{"compound": "wurtzite GaN", "space_group": "P6₃mc", "system": "(10-10) face, 11.0 Å thick film", "method": "PBEsol", "ionization potential [eV]": 5.7, "experimental value": "GaN (P63mc): ionisation energy 7.5 eV (p-type; sum of electron affinity and band gap)"}
{"compound": "1T-PtTe₂", "system": "(11-20) face, 8.1 Å thick film", "method": "PBE", "mean distance to the nearest neighbour [Å]": 2.636, "distance between the film's outermost nuclei [Å]": 6.228, "shortest distance between two atoms [Å]": 2.608}
{"compound": "LaYO₃", "space_group": "P-3m1", "system": "(11-20) face, 5.7 Å thick film", "method": "PBEsol", "electron affinity [eV]": 1.5}
{"compound": "AgCu2Sn", "space_group": "Pmmn", "system": "(100) surface, 4.4 Å film", "method": "PBEsol", "work function [eV]": 4.6}
{"compound": "InB₂AlP₄", "space_group": "Amm2", "method": "r²SCAN", "hole mass (harmonic mean over directions) [m_e]": 0.293}
{"compound": "AlBN2", "space_group": "P-4m2", "system": "neutral N vacancy, under -1.2% of biaxial strain in the (001) plane, 64-atom cell", "method": "HSE06@PBE", "computed widest gap near the Fermi level [eV]": 2.293, "computed gap between filled and empty levels [eV]": 1.088, "net spin moment of the cell [μB]": 1, "largest spin moment on one atom [μB]": 0.054}
{"compound": "monoclinic Cr₃Te₄", "system": "(001) face, 6.1 Å thick film", "method": "PBE", "surface energy [J/m²]": 0.7}
{"compound": "SnGe₂S₃Se₃", "space_group": "P31m", "system": "2D slab, 1-layer-thick film", "method": "HSE06@PBE", "remark": "doubtful", "electron affinity [eV]": 5.2}
{"compound": "B2 FeAl", "method": "LDA", "remark": "doubtful: it includes the strain energy of another functional's geometry", "formation energy [eV per atom]": -0.3, "experimental value": "formation enthalpy -51.04 kJ/mol (298 K)"}
{"compound": "pyrite-type PdSe₂", "method": "PBE+rVV10L", "density of states within about 0.4 eV of the Fermi level [states/eV per atom]": 0.565}
{"compound": "CdZnCl4", "system": "sheet", "method": "PBE", "formation energy [eV per atom]": -1.1}
{"compound": "PtPdSi", "space_group": "C2/m", "system": "Zn incorporated on the Pd sublattice, site fraction 1/8", "method": "PBEsol", "substitution energy [eV]": 1.5}
{"compound": "BiSbSe₂Te", "system": "2D slab", "method": "LDA", "computed widest gap near the Fermi level [eV]": 0.828, "computed gap between filled and empty levels [eV]": 0.828}
{"compound": "PdNiSi₂", "space_group": "Pmn2₁", "method": "PBEsol", "elastic Debye temperature [K]": 449.1}
{"compound": "NbWO₄", "space_group": "I-4m2", "system": "(100) face, 6.0 Å thick film", "method": "PBE", "work function [eV]": 4.2}
{"compound": "TiSiGe", "space_group": "P2/c", "method": "SevenNet-0 (machine-learned potential)", "volume [Å³ per atom]": 15}
{"compound": "Cu₃AlIn₂O₆", "space_group": "C2/m", "method": "PBE+D3", "mean electron effective mass [electron masses]": 0.54}
{"compound": "WO₃", "space_group": "P4/nmm", "system": "neutral H at an interstitial site, 32-atom supercell", "method": "SCAN", "computed widest gap near the Fermi level [eV]": 0.562, "computed gap between filled and empty levels [eV]": 0.562, "experimental value": "undoped WO3 (P21/c): band gap 2.6 eV"}
{"compound": "MgCNi₃", "space_group": "Pm-3m", "system": "neutral C vacancy, 35-atom supercell", "method": "PBE", "remark": "doubtful", "net spin moment of the cell [μB]": 2.486}
{"compound": "CdO", "space_group": "Imm2", "system": "neutral Cd vacancy, under -1% of biaxial strain in the (110) plane, 32-atom cell, O-rich", "method": "PBE", "remark": "doubtful: it includes the strain energy of another functional's geometry", "formation energy [eV]": 3.1}
{"compound": "PtCoOSe", "space_group": "R3m", "system": "(11-20) surface, 4.6 Å film", "method": "PBE", "density of states within about 0.2 eV of the Fermi level [states/eV per atom]": 0.997}
{"compound": "MnFeAl₂", "space_group": "P4/mmm", "system": "(110) face, 8.1 Å thick film", "method": "MACE-MPA-0 (machine-learned potential)", "surface energy [J/m²]": 1.8}
{"compound": "hcp Ru", "system": "(10-10) face, 18.8 Å thick film", "method": "PBE", "density of states within about 0.2 eV of the Fermi level [states/eV per atom]": 1.104}
{"compound": "AlInGa₄P₄As₂", "space_group": "Cm", "method": "PBEsol", "hole mass (harmonic mean over directions) [m_e]": 0.190, "shear modulus (Hill average) [GPa]": 44.27, "Young's modulus (Hill average) [GPa]": 111.3, "highest zone-centre vibration of the computed cell [cm⁻¹]": 406.8, "energy of mixing from InGa2P2As and AlGa2P2As in the Imm2 structure [meV/atom]": 3.016}